Computed values

| Crystal | Space group | System | Functional | Result |
|---|---|---|---|---|
| monoclinic Y4CoNi3Sn2 | Cm, No. 8 | biaxially strained by -1.5% in the (010) plane | EV93 | D(E) averaged from about 0.2 eV below to about 0.2 eV above E_F 0.712 states/eV per atom |
| hexagonal Fe6BSi2 | P-62m, No. 189 | - | DFT (LDA) | D(E) averaged from about 0.2 eV below to about 0.2 eV above E_F 0.766 states/eV per atom; spin polarization P close to the Fermi level -38.11 %; largest single-site spin moment (m_max) 2.089 μ_B |